Computed values

Formula	Symmetry	Functional	Result
Y2Ir3AuSi4	P-4m2	DFT (r2SCAN)	average Bader charge of Y 1.81 e; average Bader charge of Ir -2.15 e; average Bader charge of Au -0.97 e; average Bader charge of Si 0.95 e
Ba8In8O19	Cm	DFT (r2SCAN)	average Bader charge of Ba 1.55 e; average Bader charge of In 1.69 e; average Bader charge of O -1.36 e
NiPt3	Pmmm	DFT (r2SCAN)	average Bader charge of Ni 0.49 e; average Bader charge of Pt -0.16 e
Sr3Pd2Sn4	C2/m	DFT (r2SCAN)	average Bader charge of Sr 1.36 e; average Bader charge of Pd -1.01 e; average Bader charge of Sn -0.51 e